First-principles data

crystal & symmetry & theory & result \\
\hline
Ba$_3$Pd$_4$Al$_4$ intermetallic & Immm & DFT (r2SCAN) & number of 5p electrons per barium atom in filled states 5.9; barycentre of the filled part of the Ba 5p band referenced to the Fermi energy -13.40 eV; number of 4d electrons per palladium atom in filled states 9.5; barycentre of the filled part of the Pd 4d band referenced to the Fermi energy -3.00 eV; number of 3p electrons per aluminum atom in filled states 2.3; barycentre of the filled part of the Al 3p band referenced to the Fermi energy -2.39 eV \\
sodium lanthanum scandium selenide (Na$_4$LaSc$_3$Se$_8$) & R$\bar{3}$m & DFT (r2SCAN) & number of 5d electrons per lanthanum atom in filled states 1.9; number of 4f electrons per lanthanum atom in filled states 0.2; occupied La 4f band centre relative to the VBM -1.06 eV; number of 3d electrons per scandium atom in filled states 1.6; number of 4p electrons per selenium atom in filled states 4.9; occupied Se 4p band centre relative to the VBM -1.81 eV \\
phase II Na$_2$SO$_4$ & - & DFT (r2SCAN) & number of 3p electrons per sulfur atom in filled states 1.2; occupied S 3p band centre relative to the VBM -5.89 eV; number of 2p electrons per oxygen atom in filled states 5.0; occupied O 2p band centre relative to the VBM -2.55 eV \\
Zr$_2$TiBi intermetallic & P4/mmm & DFT (r2SCAN) & number of 6p electrons per bismuth atom in filled states 3.6; barycentre of the filled part of the Bi 6p band referenced to the Fermi energy -3.61 eV \\
Li$_4$RhIrGa$_2$ intermetallic & P$\bar{4}$m2 & DFT (r2SCAN) & number of 4p electrons per gallium atom in filled states 2.4; barycentre of the filled part of the Ga 4p band referenced to the Fermi energy -2.93 eV \\
LaMgCoGa$_2$ intermetallic & P4/mmm & DFT (r2SCAN) & number of 4s electrons per gallium atom in filled states 1.2; barycentre of the filled part of the Ga 4s band referenced to the Fermi energy -6.45 eV; number of 4p electrons per gallium atom in filled states 2.3; barycentre of the filled part of the Ga 4p band referenced to the Fermi energy -2.67 eV \\
Ba1 Bi1 La1 O6 Sr1 & P222 & DFT (r2SCAN) & number of 5p electrons per barium atom in filled states 5.9; occupied Ba 5p band centre relative to the VBM -10.74 eV; number of 5d electrons per lanthanum atom in filled states 1.3; occupied La 5d band centre relative to the VBM -1.94 eV; number of 4f electrons per lanthanum atom in filled states 0.3; occupied La 4f band centre relative to the VBM -0.95 eV \\
La4Au3In & Pmm2 & DFT (r2SCAN) & number of 5s electrons per indium atom in filled states 1.2; barycentre of the filled part of the In 5s band referenced to the Fermi energy -5.41 eV; number of 5p electrons per indium atom in filled states 2.2; barycentre of the filled part of the In 5p band referenced to the Fermi energy -1.49 eV \\
In5 P3 Te3 & Pmm2 & r²SCAN+rVV10 & number of 5s electrons per indium atom in filled states 1.1; barycentre of the filled part of the In 5s band referenced to the Fermi energy -7.01 eV; number of 5p electrons per indium atom in filled states 1.7; number of 3p electrons per phosphorus atom in filled states 3.8; barycentre of the filled part of the P 3p band referenced to the Fermi energy -3.82 eV; number of 5s electrons per tellurium atom in filled states 1.7 \\
strontium gold indium silicide (SrAu$_7$In$_2$Si$_2$) & C2/m & DFT (r2SCAN) & number of 5d electrons per gold atom in filled states 9.7; barycentre of the filled part of the Au 5d band referenced to the Fermi energy -4.98 eV; number of 5s electrons per indium atom in filled states 1.5; barycentre of the filled part of the In 5s band referenced to the Fermi energy -5.28 eV; number of 5p electrons per indium atom in filled states 2.0; barycentre of the filled part of the In 5p band referenced to the Fermi energy -3.54 eV \\
Bi1 K1 O12 P4 & P2$_1$ & DFT (r2SCAN) & number of 3p electrons per potassium atom in filled states 6.0; occupied K 3p band centre relative to the VBM -10.68 eV; number of 6s electrons per bismuth atom in filled states 1.9; occupied Bi 6s band centre relative to the VBM -7.24 eV; number of 6p electrons per bismuth atom in filled states 1.1; occupied Bi 6p band centre relative to the VBM -4.81 eV \\
ZrTaIr$_2$ intermetallic & Pmma & DFT (r2SCAN) & number of 4d electrons per zirconium atom in filled states 3.0; barycentre of the filled part of the Zr 4d band referenced to the Fermi energy -2.61 eV; number of 5d electrons per tantalum atom in filled states 3.9; barycentre of the filled part of the Ta 5d band referenced to the Fermi energy -3.42 eV; number of 5d electrons per iridium atom in filled states 7.9; barycentre of the filled part of the Ir 5d band referenced to the Fermi energy -3.38 eV \\
H1 O3 P1 Tl1 & P2$_1$/c & DFT (r2SCAN) & number of 6s electrons per thallium atom in filled states 1.9; occupied Tl 6s band centre relative to the VBM -2.75 eV; number of 6p electrons per thallium atom in filled states 0.5; occupied Tl 6p band centre relative to the VBM -3.20 eV; number of 1s electrons per hydrogen atom in filled states 0.4; occupied H 1s band centre relative to the VBM -8.17 eV \\
Br4 F2 Os1 Tl2 & C2/m & r²SCAN+rVV10 & number of 6s electrons per thallium atom in filled states 2.0; occupied Tl 6s band centre relative to the VBM -4.16 eV; number of 6p electrons per thallium atom in filled states 0.6; occupied Tl 6p band centre relative to the VBM -3.15 eV; number of 5d electrons per osmium atom in filled states 5.9; occupied Os 5d band centre relative to the VBM -3.31 eV \\
lanthanum palladium germanide (La$_5$Pd$_2$Ge$_5$) & C2/m & DFT (r2SCAN) & number of 5d electrons per lanthanum atom in filled states 2.0; barycentre of the filled part of the La 5d band referenced to the Fermi energy -2.16 eV; number of 4f electrons per lanthanum atom in filled states 0.2; barycentre of the filled part of the La 4f band referenced to the Fermi energy -1.35 eV; number of 4d electrons per palladium atom in filled states 9.2; barycentre of the filled part of the Pd 4d band referenced to the Fermi energy -3.28 eV \\
La$_5$CuPb$_3$ intermetallic & P6$_3$/mcm & DFT (r2SCAN) & number of 6s electrons per lead atom in filled states 1.5; barycentre of the filled part of the Pb 6s band referenced to the Fermi energy -8.28 eV; number of 6p electrons per lead atom in filled states 3.0; barycentre of the filled part of the Pb 6p band referenced to the Fermi energy -1.46 eV \\
strontium rhodium iridium germanide (Sr$_2$RhIrGe$_2$) & Ibam & r²SCAN+rVV10 & number of 4d electrons per rhodium atom in filled states 8.5; barycentre of the filled part of the Rh 4d band referenced to the Fermi energy -2.79 eV; number of 5d electrons per iridium atom in filled states 8.2; barycentre of the filled part of the Ir 5d band referenced to the Fermi energy -3.10 eV; number of 4s electrons per germanium atom in filled states 1.6; barycentre of the filled part of the Ge 4s band referenced to the Fermi energy -8.88 eV \\
Y$_4$MgZn$_2$Al intermetallic & R$\bar{3}$m & DFT (r2SCAN) & number of 4d electrons per yttrium atom in filled states 2.4; barycentre of the filled part of the Y 4d band referenced to the Fermi energy -1.50 eV; number of 3d electrons per zinc atom in filled states 9.9; barycentre of the filled part of the Zn 3d band referenced to the Fermi energy -7.01 eV; number of 3p electrons per aluminum atom in filled states 2.6; barycentre of the filled part of the Al 3p band referenced to the Fermi energy -1.65 eV \\
NaPbVF6 & P-31c & r²SCAN+U & number of 6s electrons per lead atom in filled states 1.9; occupied Pb 6s band centre relative to the VBM -6.23 eV; number of 6p electrons per lead atom in filled states 0.6; occupied Pb 6p band centre relative to the VBM -5.49 eV; number of 3d electrons per vanadium atom in filled states 2.9; occupied V 3d band centre relative to the VBM -2.41 eV \\
K2Hf(PO4)2 & P-3 & DFT (r2SCAN) & number of 3p electrons per potassium atom in filled states 6.0; occupied K 3p band centre relative to the VBM -11.14 eV; number of 5d electrons per hafnium atom in filled states 1.7; occupied Hf 5d band centre relative to the VBM -3.86 eV; number of 3p electrons per phosphorus atom in filled states 1.0; occupied P 3p band centre relative to the VBM -4.67 eV \\
HfNTe & Pmmn & r²SCAN+rVV10 & number of 5p electrons per tellurium atom in filled states 4.3; barycentre of the filled part of the Te 5p band referenced to the Fermi energy -1.78 eV \\
tetragonal tungsten bronze Ba$_3$TiTa$_4$O$_{15}$ & P4/mbm & DFT (r2SCAN) & number of 2p electrons per oxygen atom in filled states 5.0; occupied O 2p band centre relative to the VBM -2.58 eV \\
rubidium indium titanium chloride (Rb$_2$InTiCl$_6$) & P2$_1$/c & r²SCAN+U+rVV10 & number of 4p electrons per rubidium atom in filled states 6.0; occupied Rb 4p band centre relative to the VBM -10.19 eV; number of 5s electrons per indium atom in filled states 1.9; occupied In 5s band centre relative to the VBM -2.20 eV; number of 5p electrons per indium atom in filled states 0.8; number of 3d electrons per titanium atom in filled states 2.4 \\
YScAu intermetallic & P$\bar{6}$2m & DFT (r2SCAN) & number of 4d electrons per yttrium atom in filled states 2.1; barycentre of the filled part of the Y 4d band referenced to the Fermi energy -1.80 eV; number of 3d electrons per scandium atom in filled states 1.9; barycentre of the filled part of the Sc 3d band referenced to the Fermi energy -1.61 eV; number of 5d electrons per gold atom in filled states 9.5; barycentre of the filled part of the Au 5d band referenced to the Fermi energy -5.25 eV \\